First-principles data

Within r2SCAN, a neutral Zn interstitial in CdZnIn<sub>4</sub>O<sub>8</sub> (C2/m, #12) (28-atom supercell) is found to have a greatest distance moved by any host atom of 1.922 Å.

A neutral N interstitial in Ti<sub>3</sub>TaAl<sub>2</sub>N<sub>2</sub> (P3m1, #156) (32-atom supercell) was studied in r2SCAN, where its greatest distance moved by any host atom equals 0.157 Å.

A neutral B interstitial in NiGeP<sub>3</sub> (Cc, #9) (30-atom supercell) was studied in r2SCAN, where its greatest distance moved by any host atom equals 0.691 Å.

A neutral F interstitial in In3Ga3Al2Sb8 (Cm) (48-atom cell) was studied in r2SCAN, where its greatest distance moved by any host atom equals 0.304 Å.

A neutral Au interstitial in Au<sub>6</sub>CuInSn<sub>8</sub> (P-3m1, #164) (48-atom supercell) was studied in r2SCAN, where its greatest distance moved by any host atom equals 0.384 Å.

Within r2SCAN, a neutral Mn-on-Ti antisite defect in Ba<sub>3</sub>Ti<sub>2</sub>MnO<sub>9</sub> (P-3m1, #164) (45-atom supercell) (remark: doubtful: the cells may differ in a second way, such as a distortion that only some of them made, so their differences needn't come from the stated change) is found to have a greatest distance moved by any host atom of 0.120 Å.

A neutral Sb-on-Pd antisite defect (6-fold site) in BaPd<sub>6</sub>Sb<sub>4</sub> (P-6m2, #187) (33-atom supercell) was studied in r2SCAN, where its greatest distance moved by any host atom equals 0.490 Å.

Within r2SCAN, a neutral He interstitial in Sc<sub>2</sub>TeSe (P-6m2, #187) (36-atom supercell) is found to have a greatest distance moved by any host atom of 0.095 Å.

Within r2SCAN, a neutral O interstitial in Li<sub>14</sub>P<sub>2</sub>N<sub>6</sub>O<sub>3</sub> (P-3, #147) (25-atom supercell) is found to have a greatest distance moved by any host atom of 0.607 Å.

A neutral I interstitial in SrHOI (P6<sub>3</sub>mc, #186) (32-atom supercell) was studied in HSE06, where its greatest distance moved by any host atom equals 2.188 Å.

A neutral Al interstitial in InAl<sub>5</sub>Sb<sub>6</sub> (Pm, #6) (24-atom supercell) was studied in PBEsol, where its greatest distance moved by any host atom equals 0.321 Å.

A neutral O interstitial in Si (C2/m, #12) (54-atom supercell) was studied in r2SCAN, where its greatest distance moved by any host atom equals 0.280 Å.